DFT results

According to DFT (PBEsol), randomly placed F atoms on N sites in ZrN [Fm-3m] (12.0 per 100 lattice sites, or 24% of the N sites) (remark: many defects may have changed form on relaxing) has a typical d_NN(F–F) of 2.32 angstrom, a typical shortest F–N distance for each F atom of 2.84 angstrom, a typical shortest F–Zr distance for each F atom of 2.17 angstrom, a typical d_NN(N–N) of 3.19 angstrom, a typical shortest N–Zr distance for each N atom of 2.18 angstrom and a typical d_NN(Zr–Zr) of 3.04 angstrom.